Simulation summary

r2SCAN run on w-Al0.67Sc0.33N with 2.08% of the anion sites occupied by C and 2.08% by O, fully relaxed, single Al32Sc16CN46O SQS, single domain (remark: the same calculation in r2SCAN+rVV10 missed its lab check) finished: piezoelectric modulus d33 = 20.1 pm/V, piezoelectric modulus d31 = -7.2 pm/V, piezoelectric modulus d15 = -2.2 pm/V, substrate-clamped piezoelectric response d33,f along c = 11.37 pm/V
r2SCAN+rVV10 run on polar Pca2₁ phase of Hf0.75Zr0.25O2 with 6.25 cat.% Sc and compensating vacancies on 1.56% of O sites, σ = 0, Hf23Zr7Sc2O63 SQS (one configuration), monodomain, direction 1 = longest axis, direction 3 = +P defined from the fluorite structure (remark: not checked against measurements) finished: piezoelectric modulus d33 = -1.9 pm/V, piezoelectric modulus d31 = -2.0 pm/V, piezoelectric modulus d32 = -2.1 pm/V, piezoelectric modulus d15 = -2.2 pm/V, piezoelectric modulus d24 = 7.2 pm/V, substrate-clamped piezoelectric response d33,f along c = -3.21 pm/V
r2SCAN run on wurtzite GaN with 12.5% Mg and 12.5% Zr on the cation sublattice, fully relaxed, single Ga36Mg6Zr6N48 SQS, single domain (remark: the same calculation in r2SCAN+rVV10 missed its lab check) finished: piezoelectric modulus d33 = 8.7 pm/V, piezoelectric modulus d31 = -3.4 pm/V, piezoelectric modulus d15 = -3.1 pm/V, substrate-clamped piezoelectric response d33,f along c = 5.97 pm/V
HSE06 run on Ga0.75Sc0.25N (wurtzite), La content 2.08% of cation sites, fully relaxed, single Ga35Sc12LaN48 SQS, single domain (remark: the same calculation in r2SCAN+rVV10 missed its lab check) finished: piezoelectric modulus d33 = 8.9 pm/V, piezoelectric modulus d31 = -3.5 pm/V, piezoelectric modulus d15 = -3.7 pm/V, substrate-clamped piezoelectric response d33,f along c = 5.74 pm/V
PBEsol run on polar orthorhombic (Pca21) HfO2 with Gd on 3.12% of the cation sites and Ta on 3.12% of the cation sites, stress-free, one quasi-random Hf30GdTaO64 cell, single domain, axis 1 the long one and 3 along the polarization as counted from fluorite (remark: not checked against measurements) finished: piezoelectric modulus d33 = -2.1 pm/V, piezoelectric modulus d31 = -2.9 pm/V, piezoelectric modulus d32 = -1.8 pm/V, piezoelectric modulus d15 = -2.6 pm/V, piezoelectric modulus d24 = 7.9 pm/V, substrate-clamped piezoelectric response d33,f along c = -3.62 pm/V
HSE06 run on wurtzite-structure GaN with an overall cation-site Sc fraction of 16.7% and the dopants placed only in every other basal plane, Ga40Sc8N48 supercell, zero stress, monodomain (remark: the same calculation in r2SCAN+rVV10 missed its lab check) finished: piezoelectric modulus d33 = 4.7 pm/V, piezoelectric modulus d31 = -2.1 pm/V, piezoelectric modulus d15 = -3.4 pm/V, substrate-clamped piezoelectric response d33,f along c = 3.26 pm/V
r2SCAN+rVV10 run on GaN (wurtzite), In content 16.7% of cation sites, fully relaxed, single Ga40In8N48 SQS, single domain (remark: this method missed its lab check) finished: piezoelectric modulus d33 = 3.5 pm/V, piezoelectric modulus d31 = -1.8 pm/V, piezoelectric modulus d15 = -3.9 pm/V, substrate-clamped piezoelectric response d33,f along c = 2.47 pm/V
HSE06 run on wurtzite AlN with B on 12.5% of the cation sites and Gd on 12.5% of the cation sites, stress-free, one quasi-random Al36B6Gd6N48 cell, single domain (remark: the same calculation in r2SCAN+rVV10 missed its lab check) finished: piezoelectric modulus d33 = 9.0 pm/V, piezoelectric modulus d31 = -4.0 pm/V, piezoelectric modulus d15 = -5.2 pm/V, substrate-clamped piezoelectric response d33,f along c = 5.57 pm/V
PBEsol run on wurtzite AlN with B on 8.33% of the cation sites, with the dopants filling whole columns along c, stress-free, Al44B4N48 cell, single domain (remark: the same calculation in r2SCAN+rVV10 missed its lab check) finished: piezoelectric modulus d33 = 5.9 pm/V, piezoelectric modulus d31 = -2.4 pm/V, piezoelectric modulus d15 = -2.4 pm/V, substrate-clamped piezoelectric response d33,f along c = 4.41 pm/V
r2SCAN run on wurtzite AlN co-doped with Ti on 8.33% of cation sites and C on 8.33% of anion sites, fully relaxed, single Al44Ti4C4N44 SQS, single domain (remark: the same calculation in r2SCAN+rVV10 missed its lab check) finished: piezoelectric modulus d33 = 7.0 pm/V, piezoelectric modulus d31 = -2.6 pm/V, piezoelectric modulus d15 = -2.0 pm/V, substrate-clamped piezoelectric response d33,f along c = 5.17 pm/V
LDA run on polar orthorhombic (Pca21) ZrO2 with Ti on 18.8% of the cation sites, stress-free, one quasi-random Zr26Ti6O64 cell, single domain, axis 1 the long one and 3 along the polarization as counted from fluorite (remark: not checked against measurements; uncertain, as one strain is very soft; functionals disagree widely) finished: piezoelectric modulus d33 = -3.7 pm/V
r2SCAN+rVV10 run on wurtzite AlN with 12.5% Zn and 12.5% Sn on the cation sublattice, fully relaxed, single Al36Zn6Sn6N48 SQS, single domain (remark: this method missed its lab check) finished: piezoelectric modulus d33 = 5.8 pm/V, piezoelectric modulus d31 = -2.5 pm/V, piezoelectric modulus d15 = -3.7 pm/V, substrate-clamped piezoelectric response d33,f along c = 4.24 pm/V